AgGdO$_{6}$Ti$_{2}$ (Cmc2$_{1}$) by r2SCAN meta-GGA => bulk modulus B 132 GPa
Al$_{4}$AsGaSb$_{4}$ (I$\bar{4}$) by TASK => computed E$_{g}$,dir^TASK − E$_{g}$,fund^TASK 0.47 eV
Li5MgVNiAs4 (I222) by r²SCAN+rVV10 => ρ$_{calc}$ 3.79 g/cm³, cohesive energy per atom 3.33 eV per atom
BaWO3F2 (Pmmn) by HSE06 hybrid DFT => electronic part of the relative permittivity (ε$_{el}$) 3.15, lowest Γ-point optical vibrational wavenumber -20 cm⁻¹, frequency of the highest optical mode at the Γ point (LO–TO splitting included) 1019 cm⁻¹
ReZr$_{8}$ (R$\bar{3}$) by r2SCAN meta-GGA => ρ(300 K) for 8 nm × 8 nm wire from r2SCAN 149.1 uOhm cm
B$_{8}$Mg$_{3}$Mo (P6/mmm) by r2SCAN meta-GGA => r2SCAN logarithmically averaged phonon energy ħω_log 47.7 meV, clean-limit London penetration depth (r2SCAN) 47 nm, r2SCAN superconducting coherence length in the clean limit 99 nm, r2SCAN superconducting gap anisotropy on the Fermi surface 388 %, λ$_{ep}$⟨(ħω)²⟩ with the r²SCAN functional 2166 meV²
CsCu$_{3}$O$_{2}$ (P$\bar{3}$m1), temperature: 900, bands: hse06, carriers: electrons, doping: 19 by AMSET without the carriers' screening of phonons (r²SCAN's bands fitted to HSE06's, with spin-orbit coupling) => AMSET-predicted Seebeck coefficient α at 900 K for 10¹⁹ cm⁻³ electron doping -548 μV K⁻¹, n-type PF_max at 900 K calculated with AMSET 7.4 μW/(cm K²), n-type PF_max at 900 K (AMSET, best axis) 8.1 μW/(cm K²), n-type power factor anisotropy at 900 K (AMSET, best-axis peak over worst-axis value at the same doping) 1.1, zT_max (n-type, 900 K, assumed κ$_{lat}$) 0.51
CoS$_{2}$Zn (I$\bar{4}$2d), temperature: 300 by r²SCAN+rVV10 (remark: without scattering by spins) => lattice thermal conductivity along the most conductive direction at room temperature (BTE, r2SCAN) 36.75 W/(m K), r2SCAN-BTE orientationally averaged lattice thermal conductivity at room temperature in the isotopically pure limit 39.36 W/(m K), lattice contribution to the thermal conductivity along a at room temperature (Boltzmann transport, r2SCAN functional) 36.27 W/(m K), lattice thermal cond. κ$_{latt}$ ∥ b (T = 300 K, r2SCAN, Boltzmann eq.) 36.27 W/(m K), r2SCAN BTE lattice thermal conductivity along c at room temperature 36.75 W/(m K)